formula	space group	theory	result
Al12FeCr	Amm2	DFT (r2SCAN)	PDOS(E_F) of chromium 3d orbitals per eV per atom of Cr 0.84; PDOS(E_F) of iron 3d orbitals per eV per atom of Fe 0.51; PDOS(E_F) of aluminum 3p orbitals per eV per atom of Al 0.15
CrMnMg6O8	P4/mmm	r2SCAN+U	PDOS(E_F) of manganese 3d orbitals per eV per atom of Mn 0.003; PDOS(E_F) of chromium 3d orbitals per eV per atom of Cr 0.48; PDOS(E_F) of oxygen 2p orbitals per eV per atom of O 0.016
In3La5Sr	P-62m	DFT (r2SCAN)	PDOS(E_F) of strontium 4d orbitals per eV per atom of Sr 0.14; PDOS(E_F) of lanthanum 5d orbitals per eV per atom of La 0.48; PDOS(E_F) of lanthanum 4f orbitals per eV per atom of La 0.053; PDOS(E_F) of indium 5s orbitals per eV per atom of In 0.010; PDOS(E_F) of indium 5p orbitals per eV per atom of In 0.27
In2Zn9Y3	Immm	DFT (r2SCAN)	PDOS(E_F) of yttrium 4d orbitals per eV per atom of Y 0.91; PDOS(E_F) of zinc 3d orbitals per eV per atom of Zn 0.010; PDOS(E_F) of indium 5s orbitals per eV per atom of In 0.040; PDOS(E_F) of indium 5p orbitals per eV per atom of In 0.33
CuPt7Ge2	I4/mmm	DFT (r2SCAN)	PDOS(E_F) of platinum 5d orbitals per eV per atom of Pt 0.56; PDOS(E_F) of copper 3d orbitals per eV per atom of Cu 0.22; PDOS(E_F) of germanium 4s orbitals per eV per atom of Ge 0.066; PDOS(E_F) of germanium 4p orbitals per eV per atom of Ge 0.25
Rh4NiLa2Ge3	P-4m2	DFT (r2SCAN)	PDOS(E_F) of lanthanum 5d orbitals per eV per atom of La 0.51; PDOS(E_F) of lanthanum 4f orbitals per eV per atom of La 0.072; PDOS(E_F) of nickel 3d orbitals per eV per atom of Ni 1.18; PDOS(E_F) of rhodium 4d orbitals per eV per atom of Rh 0.44; PDOS(E_F) of germanium 4s orbitals per eV per atom of Ge 0.038; PDOS(E_F) of germanium 4p orbitals per eV per atom of Ge 0.34
In6PdSr2	P-3m1	DFT (r2SCAN)	PDOS(E_F) of strontium 4d orbitals per eV per atom of Sr 0.48; PDOS(E_F) of palladium 4d orbitals per eV per atom of Pd 0.29; PDOS(E_F) of indium 5s orbitals per eV per atom of In 0.081; PDOS(E_F) of indium 5p orbitals per eV per atom of In 0.39
PbAgNd	P6_3mc	DFT (r2SCAN)	PDOS(E_F) of neodymium 5d orbitals per eV per atom of Nd 0.27; PDOS(E_F) of silver 4d orbitals per eV per atom of Ag 0.021; PDOS(E_F) of lead 6s orbitals per eV per atom of Pb 0.002; PDOS(E_F) of lead 6p orbitals per eV per atom of Pb 0.074